Ca2(O2)F2 (C2/m) / the Bethe-Salpeter equation for an X-ray absorption spectrum (on r2SCAN's bands) / σ_abs at the first O K-edge XAS peak (BSE): 5.50 Mb
orthorhombic OF2 (Aea2, No. 41) / the Bethe-Salpeter equation for an X-ray absorption spectrum (on r2SCAN's bands) / σ_abs at the first O K-edge XAS peak (BSE): 10.43 Mb